Calculated properties

With r²SCAN, we obtain for ErNiAl4 (space group Cmcm) (remark: 4f moments left out) a net spin moment of 0.00 Bohr magnetons per atom. With r2SCAN+rVV10, we obtain for the (110) face of orthorhombic Na2CuAs (space group Cmcm, orthorhombic) a surface formation energy of 0.59 J/m2. With r²SCAN, we obtain for spinel cadmium gallate a density of 6.57 g/cm^3, an E_hull (compound itself excluded from the hull) of -12 meV/atom and a cohesive energy of 4.45 eV/atom. Experiment gives it a density of 6.62 g/cm³ (spinel, X-ray density). Calculations on the (111) face of orthorhombic ZrMo3B2C2 (space group Amm2, orthorhombic) with r²SCAN yield a surface formation energy of 2.00 J/m2. Calculations on the (114) face of tetragonal FeCo5Ga2 (space group I4/mmm, tetragonal) with r²SCAN yield a work function Φ of 4.81 eV. With r²SCAN, we obtain for tetragonal Ba2HCl2F (space group P4/nmm, tetragonal) a modulus of rigidity (G) of 20 GPa and a Young's modulus of 52 GPa. With r²SCAN, we obtain for monoclinic Ti4CN3 (space group C2/m, monoclinic) a density of 5.29 g/cm^3, an E_hull (compound itself excluded from the hull) of 3 meV/atom, a cohesive energy of 6.82 eV/atom and a Fermi-level density of states of 0.36 per eV per atom. Calculations on SrAu2 (space group Imma) with r²SCAN yield a density of 10.79 g/cm^3, a cohesive energy of 3.67 eV/atom and a Fermi-level density of states of 0.281 per eV per atom. Calculations on the (0001) surface of NiNb4S8 (space group P63/mmc) with r2SCAN+rVV10 yield a surface formation energy of 0.65 J/m2. Calculations on CaCu3Ti4O12 (space group Im-3) with HSE06 yield a largest atom-resolved magnetic moment of 0.74 Bohr magnetons, a volume magnetization μ0M of 0.00 T and an energy by which FM order is favored over the best competing order of -2 meV per magnetic atom. Experimentally, it has an ordered moment of 1 μB (perovskite-like, powder, for Cu, neutron diffraction). Calculations on cubic strontium hexafluorosilicate (SrSiF6) (space group Fm-3m, cubic) with HSE06 yield a calculated smallest direct gap of 9.31 eV. Calculations on Tb3Pt2Cd3 (space group P-62m) with r²SCAN yield a mean atomic volume of 23.0 Å³/atom. With HSE06, we obtain for monoclinic Li5Fe5Cr2O12 (space group C2, monoclinic) a calculated smallest direct gap of 0.85 eV. Calculations on the (20-21) face of hexagonal Mn3Pt (space group P63/mmc, hexagonal) with r²SCAN yield a work function Φ of 4.37 eV. With r²SCAN, we obtain for triclinic SrSi7P10 (space group P1, triclinic) a mean atomic volume of 20.3 Å³/atom. With r2SCAN+rVV10, we obtain for monoclinic ordered Mg0.5Hg0.5F2 (space group C2/c, monoclinic) a modulus of rigidity (G) of 29 GPa and a Young's modulus of 79 GPa.